DFT results

crystal  symmetry  system  method  result
Ca2SOCl2  C2  -  PBEsol+D3  reciprocal of the direction-averaged inverse hole effective mass 1.688 m_e
Zr3Bi2Ga  Cmcm  -  r2SCAN meta-GGA  ΔE_f -0.38 eV/atom
Ni12AlP3  P4/mmm  at 6 GPa  MACE-MPA-0 (machine-learned potential)  volume per atom 10.6 A^3/atom
YCrRh6  P4/mmm  -  DFT-LDA  electronic DOS in a window of about ±0.2 eV centered on the Fermi energy 0.851 states/eV per atom
RbScSSe  R3m  -  SevenNet-l3i5 (machine-learned potential)  volume per atom 26.1 A^3/atom
CdSnSb2  Pmn2_1  -  DFT-LDA  calculated VBM–CBM gap 0.00 eV
BaSrZr2As4O16  C2/m  +1.2% shear strain between [010] and [001]  r2SCAN meta-GGA  mean nearest-neighbour distance 1.800 angstrom; d_min(Sr–first shell) 2.648 angstrom; longest center-to-vertex distance in the Sr coordination polyhedron 2.677 angstrom
CSe2  Pa-3  at 0.5 GPa  r2SCAN+rVV10  conduction-band effective mass 1.62 m_e
NbMoTe4  Amm2  +0.8% uniaxial strain along [100]  HSE06 hybrid DFT  calculated VBM–CBM gap 0.00 eV
Na2TlPSe4  I-42m  on the lattice of Na2TlPS4  r2SCAN meta-GGA  calculated VBM–CBM gap 2.02 eV
L12 MnPt3  -  -  HSE06 hybrid DFT  calculated VBM–CBM gap 0.00 eV
ScTiCu4  P4/mmm  -  PBEsol+SOC  magnetic moment per atom 0.05 μ_B/atom